Simulation summary

compound & symmetry & case & experiment & functional & result \\
\hline
ordered Ge₀.₂Si₀.₈C & I-4m2, No. 119 & - & - & PBEsol & elastic constant C33 372.3 GPa; elastic constant C44 231.0 GPa; Poisson's ratio (Hill average) 0.173; Vickers hardness (empirical estimate) 27.02 GPa; longitudinal speed of sound in a polycrystal 10.88 km/s; transverse speed of sound in a polycrystal 6.842 km/s \\
WHf₅ & P4/mmm, No. 123 & - & - & GAM & elastic constant C33 136.7 GPa; elastic constant C44 88.06 GPa; Poisson's ratio (Hill average) 0.304; longitudinal speed of sound in a polycrystal 3.738 km/s; transverse speed of sound in a polycrystal 1.984 km/s; elastic Debye temperature 237.4 K \\
ordered SrS₀.₅Te₀.₅ & R-3m, No. 166 & - & - & r2SCAN & elastic constant C33 70.53 GPa; elastic constant C44 34.82 GPa; Poisson's ratio (Hill average) 0.232; longitudinal speed of sound in a polycrystal 4.290 km/s; transverse speed of sound in a polycrystal 2.535 km/s; elastic Debye temperature 262.2 K \\
Hg₃LiPd₂Y₆ & I4mm, No. 107 & - & - & PBEsol & elastic constant C33 97.96 GPa; elastic constant C44 31.12 GPa; Poisson's ratio (Hill average) 0.323; longitudinal speed of sound in a polycrystal 3.721 km/s; transverse speed of sound in a polycrystal 1.905 km/s; elastic Debye temperature 222.8 K \\
Ca4SrO5 & I4/m & - & - & PBEsol & elastic constant C33 215.0 GPa; elastic constant C44 70.35 GPa; Poisson's ratio (Hill average) 0.225; longitudinal speed of sound in a polycrystal 7.385 km/s; transverse speed of sound in a polycrystal 4.399 km/s; elastic Debye temperature 598.7 K \\
Cs2NbF4 & I4/mmm & - & - & PBEsol & elastic constant C33 60.59 GPa; elastic constant C44 1.74 GPa; highest zone-centre vibration of the computed cell 458.6 cm⁻¹; Poisson's ratio (Hill average) 0.401 \\
ordered Cs₂Se₀.₅Te₀.₅ & R-3m, No. 166 & - & - & PBEsol & elastic constant C33 18.13 GPa; elastic constant C44 5.27 GPa; Poisson's ratio (Hill average) 0.337; longitudinal speed of sound in a polycrystal 2.171 km/s; transverse speed of sound in a polycrystal 1.076 km/s; elastic Debye temperature 96.26 K \\
La2Ni2AlSi & P4mm & - & - & PBEsol & elastic constant C33 77.85 GPa; elastic constant C44 12.32 GPa; Poisson's ratio (Hill average) 0.334; longitudinal speed of sound in a polycrystal 3.924 km/s; transverse speed of sound in a polycrystal 1.960 km/s; elastic Debye temperature 240.7 K \\
Cd₂SrTeO₆ & R-3, No. 148 & - & - & HSE06 & elastic constant C33 192.3 GPa; elastic constant C44 56.87 GPa; Poisson's ratio (Hill average) 0.283; longitudinal speed of sound in a polycrystal 5.623 km/s; transverse speed of sound in a polycrystal 3.095 km/s; elastic Debye temperature 427.2 K \\
Ru₂LaBaGe₂ & P4mm, No. 99 & - & - & PBEsol & elastic constant C33 34.67 GPa; elastic constant C44 15.30 GPa; Drude plasma energy (mean over directions) 2.520 eV; Drude plasma energy (in the basal plane) 2.369 eV; Drude plasma energy (along c) 2.797 eV; resistivity times mean free path, ρλ (mean over directions) 23.04 10⁻¹⁶ Ω m² \\
VZrC₂ & P6₃/mmc, No. 194 & - & - & PBEsol & elastic constant C33 451.0 GPa; elastic constant C44 207.1 GPa; Poisson's ratio (Hill average) 0.252; longitudinal speed of sound in a polycrystal 8.451 km/s; transverse speed of sound in a polycrystal 4.868 km/s; elastic Debye temperature 732.1 K \\
ZrY₂As₃ & I4/mmm, No. 139 & - & - & HSE06 & elastic constant C33 233.9 GPa; elastic constant C44 48.00 GPa; Poisson's ratio (Hill average) 0.225; longitudinal speed of sound in a polycrystal 5.502 km/s; transverse speed of sound in a polycrystal 3.277 km/s; elastic Debye temperature 381.2 K \\
Co₃ZrSi₂ & P6/mmm, No. 191 & - & - & HSE06 & elastic constant C33 487.1 GPa; elastic constant C44 135.5 GPa; Poisson's ratio (Hill average) 0.226; longitudinal speed of sound in a polycrystal 7.673 km/s; transverse speed of sound in a polycrystal 4.568 km/s; elastic Debye temperature 649.6 K \\
Ni₃Ta₈C & P422, No. 89 & - & - & PBEsol & elastic constant C33 404.9 GPa; elastic constant C44 122.8 GPa; Poisson's ratio (Hill average) 0.296; longitudinal speed of sound in a polycrystal 5.067 km/s; transverse speed of sound in a polycrystal 2.728 km/s; elastic Debye temperature 371.0 K \\
ordered W₁.₅Mo₁.₅Al & R32, No. 155 & - & - & PBEsol & elastic constant C33 410.5 GPa; elastic constant C44 158.4 GPa; Poisson's ratio (Hill average) 0.268; longitudinal speed of sound in a polycrystal 5.971 km/s; transverse speed of sound in a polycrystal 3.363 km/s; elastic Debye temperature 451.4 K \\
InPt₂W & P4/mmm, No. 123 & - & - & PBEsol & elastic constant C33 280.3 GPa; elastic constant C44 30.64 GPa; Drude plasma energy (mean over directions) 5.558 eV; Drude plasma energy (in the basal plane) 5.551 eV; Drude plasma energy (along c) 5.572 eV; resistivity times mean free path, ρλ (mean over directions) 10.84 10⁻¹⁶ Ω m² \\
4H-SiC & - & at 7.5 GPa & SiC (4H, P63mc) at ambient pressure: C33 = 553 GPa (300 K), C44 = 163 GPa (300 K), Poisson's ratio = 0.14 (single crystal, 298 K), longitudinal speed of sound = 13.5 km/s, Debye temperature = 1300 K (300 K); SiC (phase not stated) at ambient pressure: transverse speed of sound = 7640 m/s (ceramic, density 3.1 g/cm3, acoustic microscopy pulse echo) & r2SCAN & elastic constant C33 623.6 GPa; elastic constant C44 177.3 GPa; Poisson's ratio (Hill average) 0.178; longitudinal speed of sound in a polycrystal 12.70 km/s; transverse speed of sound in a polycrystal 7.950 km/s; elastic Debye temperature 1210 K \\
CaBaBO₃F & P-6, No. 174 & - & - & LDA & elastic constant C33 217.6 GPa; elastic constant C44 28.29 GPa; Poisson's ratio (Hill average) 0.329; longitudinal speed of sound in a polycrystal 5.705 km/s; transverse speed of sound in a polycrystal 2.879 km/s; elastic Debye temperature 398.9 K \\
AlPt₆Zr & P4/mmm, No. 123 & - & - & PBEsol & elastic constant C33 351.6 GPa; elastic constant C44 124.5 GPa; Poisson's ratio (Hill average) 0.323; longitudinal speed of sound in a polycrystal 4.678 km/s; transverse speed of sound in a polycrystal 2.391 km/s; elastic Debye temperature 321.5 K \\
Al₄Cu₂Ni & I4/mmm, No. 139 & - & - & PBEsol & elastic constant C33 182.4 GPa; elastic constant C44 99.79 GPa; Poisson's ratio (Hill average) 0.271; longitudinal speed of sound in a polycrystal 6.618 km/s; transverse speed of sound in a polycrystal 3.712 km/s; elastic Debye temperature 513.2 K \\
PdW₈ & I4/mmm, No. 139 & - & - & PBEsol & elastic constant C33 458.3 GPa; elastic constant C44 113.4 GPa; Poisson's ratio (Hill average) 0.351; longitudinal speed of sound in a polycrystal 4.829 km/s; transverse speed of sound in a polycrystal 2.314 km/s; elastic Debye temperature 309.7 K \\
CaNi3B & P4mm & - & - & PBEsol & elastic constant C33 214.1 GPa; elastic constant C44 43.01 GPa; Poisson's ratio (Hill average) 0.340; longitudinal speed of sound in a polycrystal 5.893 km/s; transverse speed of sound in a polycrystal 2.901 km/s; elastic Debye temperature 420.8 K \\
Ca4Zn & I4/mmm & - & - & r2SCAN & elastic constant C33 34.45 GPa; elastic constant C44 17.53 GPa; Poisson's ratio (Hill average) 0.221; longitudinal speed of sound in a polycrystal 4.458 km/s; transverse speed of sound in a polycrystal 2.668 km/s; elastic Debye temperature 268.1 K \\
TiZrBa₂N₄ & P4mm, No. 99 & - & - & LDA & elastic constant C33 139.2 GPa; elastic constant C44 34.68 GPa; Poisson's ratio (Hill average) 0.328; longitudinal speed of sound in a polycrystal 5.483 km/s; transverse speed of sound in a polycrystal 2.772 km/s; elastic Debye temperature 365.2 K \\